{"formula": "C54 titanium digermanide", "case": "under biaxial strain of +2% in the (100) plane, other dimensions fixed", "xc": "r2SCAN+D3(BJ)-ATM", "density of states within about 0.2 eV of the Fermi level [states/eV per atom]": 0.359, "energy relative to the unstrained cell [meV/atom]": 12.59, "mean in-plane stress, positive in tension [GPa]": 6.076}
{"formula": "AuCaGe", "sg": "P-6m2, hexagonal", "case": "same cell size and shape as BaAuGe", "xc": "M06-SX", "density of states within about 0.2 eV of the Fermi level [states/eV per atom]": 0.315, "mean Fermi velocity [10⁵ m/s]": 9.904}
{"formula": "BaP2Pd2", "sg": "I4/mmm, tetragonal", "xc": "DFT (PBEsol)", "density of states within about 0.2 eV of the Fermi level [states/eV per atom]": 0.684, "shear modulus (Hill average) [GPa]": 30.03, "Young's modulus (Hill average) [GPa]": 78.72, "elastic constant C11 [GPa]": 136.2, "elastic constant C12 [GPa]": 31.11, "elastic constant C13 [GPa]": 56.72}
{"formula": "Zr4PdZn", "sg": "P4/mmm", "xc": "LDA (VWN)+SOC", "density of states within about 0.2 eV of the Fermi level [states/eV per atom]": 0.707}
{"formula": "T′-La2CuO4", "sg": "I4/mmm", "case": "+2% biaxial strain in the (001) plane", "xc": "revTPSS", "density of states within about 0.2 eV of the Fermi level [states/eV per atom]": 0.177}
{"formula": "AuV4", "sg": "I4/m, tetragonal", "case": "same cell size and shape as Ta4Au", "xc": "DFT (r2SCAN)", "density of states within about 0.2 eV of the Fermi level [states/eV per atom]": 1.218}
{"formula": "Al2CoCu", "sg": "P4/mmm, tetragonal", "xc": "DFT-LDA", "density of states within about 0.2 eV of the Fermi level [states/eV per atom]": 0.526, "mean Fermi velocity [10⁵ m/s]": 4.496, "largest spin moment on one atom [μB]": 0.000}
{"formula": "Al2Co3Ge2", "sg": "Immm, orthorhombic", "case": "(100) plane strained biaxially by +0.5%", "xc": "LAK", "density of states within about 0.2 eV of the Fermi level [states/eV per atom]": 0.395}
{"formula": "NiGa2O4", "sg": "P-3m1", "xc": "r2SCAN+rVV10", "density of states within about 0.2 eV of the Fermi level [states/eV per atom]": 0.052, "spin polarisation near the Fermi level [%]": 88.67, "shear modulus (Hill average) [GPa]": 52.75, "Young's modulus (Hill average) [GPa]": 137.8, "elastic constant C11 [GPa]": 282.5, "elastic constant C12 [GPa]": 131.7}
{"formula": "Au (gold)", "case": "ε_[110] = +2%, uniaxial", "measured": "unstrained Au (Fm-3m): plasma energy = 8.83 eV (optical constants)", "xc": "DFT (PBEsol)", "density of states within about 0.2 eV of the Fermi level [states/eV per atom]": 0.285, "mean Fermi velocity [10⁵ m/s]": 13.34, "Drude plasma energy (mean over directions) [eV]": 8.918, "resistivity times mean free path, ρλ (mean over directions) [10⁻¹⁶ Ω m²]": 8.384, "uniaxial stress, positive in tension [GPa]": 1.469}
{"formula": "Al4CoRu2", "sg": "R-3m, rhombohedral", "case": "ε_[11-20] = -2%, uniaxial", "xc": "SOGGA", "density of states within about 0.2 eV of the Fermi level [states/eV per atom]": 0.511, "energy relative to the unstrained cell [meV/atom]": 3.586, "uniaxial stress, positive in tension [GPa]": -3.878}
{"formula": "FeIrPtV", "sg": "Pmmm, orthorhombic", "xc": "WC", "remark": "doubtful", "density of states within about 0.2 eV of the Fermi level [states/eV per atom]": 0.741, "mean Fermi velocity [10⁵ m/s]": 3.072, "spin polarisation near the Fermi level [%]": -33.29, "largest spin moment on one atom [μB]": 2.188}
{"formula": "Zr2NbC", "sg": "P-6m2", "xc": "DFT-LDA", "density of states within about 0.2 eV of the Fermi level [states/eV per atom]": 1.040}
{"formula": "MgPt3Ti2", "sg": "P4/mmm, tetragonal", "xc": "DFT-LDA", "density of states within about 0.2 eV of the Fermi level [states/eV per atom]": 0.848}
{"formula": "Al2Co3V", "sg": "P4/mmm, tetragonal", "case": "+2.4% strain along the [001] axis, no transverse cell relaxation", "xc": "LDA (VWN)", "density of states within about 0.2 eV of the Fermi level [states/eV per atom]": 1.075, "spin polarisation near the Fermi level [%]": 12.46, "largest spin moment on one atom [μB]": 0.455}
{"formula": "Mg2Cu3As", "sg": "R-3m", "xc": "DFT (r2SCAN)", "density of states within about 0.2 eV of the Fermi level [states/eV per atom]": 0.249}